Calculated properties

Compound, Symmetry, Method, Remark, Result
NbIr, P4/mmm, PBEsol with spin–orbit coupling, -, resistivity ρ at 300 K 17 uOhm cm
InPSeS3, P1, r2SCAN+rVV10 and r2SCAN, signs depend on the cell's orientation, piezoelectric tensor component e21 0.05 C m⁻²; piezoelectric tensor component e22 0.04 C m⁻²; piezoelectric tensor component e23 0.04 C m⁻²; piezoelectric tensor component e24 0.08 C m⁻²; piezoelectric tensor component e25 -0.02 C m⁻²; piezoelectric tensor component e26 0.02 C m⁻²